AlTa3, (010)-oriented film, slab thickness of about 10 Å, indexed in the ordered cell, Al atoms nearest the surface replaced with In / HSE12 / electronic density of states near the Fermi level (within about 0.2 eV) 0.625 states/eV per atom